Calculated properties

At the r2SCAN level, the fcc Li (1 0 0) surface shows a ΔE_H* (r2SCAN) of -0.72 eV.
According to r2SCAN+rVV10, the ZnIn2SnSb4 (1 0 1) surface [I-42m, no. 121] has a surface energy of 0.72 J/m2.
At the r2SCAN, against HSE06's band edges level, an Y(Zr) center in K2NiF4-type Ba2ZrO4 shows an acceptor transition level relative to the valence band maximum of 0.88 eV and a deepest defect level measured from the nearest band edge of 0.88 eV.
At the PBEsol level, Ir3Si [I4/mcm, no. 140] shows a cell volume per atom of 13.6 Å³/atom.
At the the study of a defect (r2SCAN+rVV10, against HSE06's band edges) level, a Ge(Te) center in GeAs4Te7 [P-3m1, no. 164] shows an energy of formation of the defect with the Fermi energy at the gap centre, in the growth limit that favours it of 0.59 eV.
According to r2SCAN, the YNiCu (1 1 0) surface [Pmma, no. 51] (NM calculation) has a work function φ of 3.24 eV.
According to r2SCAN+rVV10, against HSE06's band edges, a Nb(Sn) center in MgZnSn2As4 [I-4, no. 82] has a donor CTL below the CB minimum of 0.50 eV and a deepest defect level measured from the nearest band edge of 0.48 eV.
At the r2SCAN level, Mn3Pt7 [Cmmm, no. 65] (elements: metals) shows a lowest antisite pair formation energy of 0.45 eV.
According to a search for hops corrected in HSE06 (with a learned potential, which alone relaxed some or all structures), CaSnO3 [Pnma, no. 62] (ion: Cu, by: interstitial, directions: 1) has an Em (Cu_i, lowest-barrier path, HSE06) of 0.525 eV.
According to LDA, HgZn3Se4 [P-43m, no. 215] has a bulk modulus B of 68 GPa.
At the r2SCAN level, the Y8CoNi8Bi7 (1 1 1) surface [F-43m, no. 216] shows a surface energy of 1.29 J/m2.
At the r2SCAN level, NiIrSi [Pnma, no. 62] (remark: the magnetic order is undecided) shows a magnetization M of 0.03 μB per atom.